Calculated properties

Task: estimate the r²SCAN+rVV10 result for SiMe3(NEt2) adsorbed on bare TiN(100) (non-dissociative adsorption, θ = 0.86 nm⁻²).
Answer: shortest bond from adsorbate H to surface Ti 2.37 Å, largest change in Si-N bond length on adsorption 0.027 Å and largest change in C-N bond length on adsorption 0.015 Å